Simulation summary

Calculations on the reaction Ge-O + H2O → Ge-OH + H-O of one molecule with one Ge-O bond in amorphous phase of GeO<sub>2</sub> (at one 1.76 Å bond picked as typical, with the attacked Ge bonded to 4 O, and the leaving O to 2 Ge at an angle of 126° to the bond, with the molecule beside it, before it reacts) with r²SCAN+rVV10 (remark: a learned potential made the glass; other bonds change too) yield an attacked-Ge Bader charge of 2.48 e, a Bader charge q(O) of the leaving atom of -1.26 e, a Bader charge on the O atom of the molecule of -1.32 e and a Bader charge on the transferred H atom of 0.68 e.
Calculations on the reaction Ge-S + H2O → Ge-OH + H-S of one molecule with one Ge-S bond in amorphous phase of GeS<sub>2</sub> (at one 2.15 Å bond picked for a low transition state, with the attacked Ge bonded to 3 S, and the leaving S to 2 Ge at an angle of 105° to the bond, before the molecule comes) with r²SCAN+rVV10 (remark: a learned potential made the glass) yield an attacked-Ge Bader charge of 1.31 e and a Bader charge q(S) of the leaving atom of -0.62 e.